Computed values

GeNbS2 (P63/mmc) / DFT (r2SCAN) / mean Bader basin volume V_Bader of Ge 23.7 Å^3 / mean Bader basin volume V_Bader of Nb 12.8 Å^3 / mean Bader basin volume V_Bader of S 20.9 Å^3
Y5Te2 (yttrium telluride) (C2/c) / r2SCAN+rVV10 / per-atom electron population of the occupied Y(4d) states 2.1 / E_F-referenced center of mass of the occupied Y 4d partial DOS -1.43 eV / per-atom electron population of the occupied Te(5s) states 1.6 / E_F-referenced center of mass of the occupied Te 5s partial DOS -12.65 eV / per-atom electron population of the occupied Te(5p) states 4.4 / E_F-referenced center of mass of the occupied Te 5p partial DOS -4.46 eV
Rh2Zn2Si (rhodium zinc silicide) (P4/mbm) / DFT (r2SCAN) / DOS at the Fermi level 0.40 per eV per atom
NbNi5Cu2 (I4/mmm) / DFT (r2SCAN) / ε_1 at 633 nm -7.9 / ε_2 at 633 nm 32
K2Tl2HgBr6 (C2/m) / r2SCAN+rVV10 / formation energy relative to the convex hull 59 meV atom⁻¹ / atomisation energy per atom 2.65 eV/atom / crystal density 4.99 g/cc / formation energy per atom including spin-orbit coupling -1.140 eV/atom
Y2InAl2 (P4/mbm) / DFT (r2SCAN) / per-atom electron population of the occupied Y(4d) states 2.1 / E_F-referenced center of mass of the occupied Y 4d partial DOS -1.63 eV / per-atom electron population of the occupied In(5s) states 1.0 / E_F-referenced center of mass of the occupied In 5s partial DOS -6.19 eV / per-atom electron population of the occupied In(5p) states 2.3 / E_F-referenced center of mass of the occupied In 5p partial DOS -2.56 eV
intermetallic Zr7Ag (Fm-3m) / DFT (r2SCAN) / DOS at the Fermi level 1.75 per eV per atom
TlCuPaSe4 (thallium copper protactinium selenide) (P21/m) / r2SCAN+rVV10 / nearest-neighbour Cu–Se distance 2.36 Å / nearest-neighbour Pa–Se distance 2.73 Å / nearest-neighbour Tl–Se distance 3.21 Å
Sc2MnRu5B2 (scandium manganese ruthenium boride) (P4/mbm) / DFT (r2SCAN) / Sc 3d projected DOS at the Fermi level (states/eV per Sc atom) 0.32 / Mn 3d projected DOS at the Fermi level (states/eV per Mn atom) 0.45 / Ru 4d projected DOS at the Fermi level (states/eV per Ru atom) 0.83 / B 2p projected DOS at the Fermi level (states/eV per B atom) 0.21
O12P2SeZr2 (Cc) / DFT (r2SCAN) / per-atom electron population of the occupied O(2p) states 4.9 / occupied O 2p band center relative to the valence band maximum -2.77 eV
La8Bi5Sb (I-4) / r2SCAN+rVV10 / per-atom electron population of the occupied Bi(6p) states 3.6 / E_F-referenced center of mass of the occupied Bi 6p partial DOS -2.51 eV / per-atom electron population of the occupied Sb(5s) states 1.5 / E_F-referenced center of mass of the occupied Sb 5s partial DOS -9.38 eV / per-atom electron population of the occupied Sb(5p) states 3.6 / E_F-referenced center of mass of the occupied Sb 5p partial DOS -2.65 eV
Na3Zn2AuO6 (sodium zinc gold oxide) (C2/m) / DFT (r2SCAN) / nearest-neighbour Au–O distance 2.02 Å / nearest-neighbour Zn–O distance 2.13 Å / nearest-neighbour Na–O distance 2.34 Å
MgFeSnF6 (magnesium iron tin fluoride) (C2) / r2SCAN+U / second-order elastic constant C46 10.0 GPa
Ca2PtBi (P4/mmm) / r2SCAN+rVV10 / imaginary part of the interband dielectric function at 3 eV 6.1 / imaginary part of the interband dielectric function at 5 eV 5.3
manganic fluoride (MnF3) (P-1) / r2SCAN+U / calculated electronic band gap 0.61 eV
CrEuO6Po (P-31c) / DFT (r2SCAN) / ⟨q_Bader⟩(Eu) 2.14 e / ⟨q_Bader⟩(Cr) 1.98 e / ⟨q_Bader⟩(Po) 2.86 e / ⟨q_Bader⟩(O) -1.16 e
Mg2SnBr6 (magnesium tin bromide) (P-31m) / r2SCAN with spin–orbit coupling / r2SCAN E_g w/ SOC 3.10 eV
RbLa2AgS4 (rubidium lanthanum silver sulfide) (Cmcm) / r2SCAN+rVV10 / occupied La 4f band center relative to the valence band maximum -1.25 eV / per-atom electron population of the occupied S(3p) states 4.9 / occupied S 3p band center relative to the valence band maximum -1.86 eV
Rb2BiScTe4 (rubidium bismuth scandium telluride) (P2/m) / r2SCAN+rVV10 / E(VB) − E(VB−1) 0.00 eV
intermetallic Pd8AuAl2 (Immm) / DFT (r2SCAN) / electric field gradient (EFG) V_zz at aluminum nuclei -1.18 ×10²¹ V/m² / EFG asymmetry parameter η at the Al site 0.34 / magnitude of e²qQ/h at the Al site 4.19 MHz / max. NQR freq. (Al) 1.23 MHz
intermetallic Hf4TaRu5 (P4/mmm) / DFT (r2SCAN) / imaginary part of the interband dielectric function at 0.5 eV 54 / imaginary part of the interband dielectric function at 0.75 eV 41 / imaginary part of the interband dielectric function at 1 eV 27 / imaginary part of the interband dielectric function at 1.25 eV 21 / imaginary part of the interband dielectric function at 1.5 eV 19 / imaginary part of the interband dielectric function at 2 eV 22
intermetallic RhZn5 (P-62m) / DFT (r2SCAN) / atomic volume 13.6 Å³/atom
CEuFO3 (C2) / DFT (r2SCAN) / pressure derivative of the band gap 10.7 meV/GPa / calculated bandgap volume deformation potential α_V -1.07 eV / normalized volume derivative of the magnetic moment, (V/M)(dM/dV) 0.27 / inverse volume compressibility 99.7 GPa
CrCsO8Se2 (P-3) / DFT (r2SCAN) / effective mass of electrons in the (001) plane 5.0 m₀